* GeSi$_2$ (#164), biaxially strained by +2% in the (0001) plane: DFT-LDA atomic volume 20.9 A^3/atom
* Zr$_3$Nb$_2$O$_{10}$ (#12), [100] axis strained uniaxially by -0.8%: GGA-PBEsol atomic volume 10.5 A^3/atom